Computed values

Crystal, Space group, System, Method, Remark, Density of states within about 0.4 eV of the Fermi level [states/eV per atom]
ZnCdAs8, P-1, -, GGA-PBEsol, -, 0.143
TaW2SnS8, Imm2, "neutral interstitial F atom, periodic cell with 24 atoms", HISS, "doubtful: the cells may differ in a second way, such as a distortion that only some of them made, so their differences needn't come from the stated change", 0.047
B5N4As, Imm2, "Si atom occupying a B lattice site (next to 4 N), 1 in every 25 substituted", DFT-LDA, -, 0.047
TiCu2Al, P4mm, "neutral Al-site vacancy (site 2 of 3), periodic cell with 48 atoms", SOGGA, -, 0.484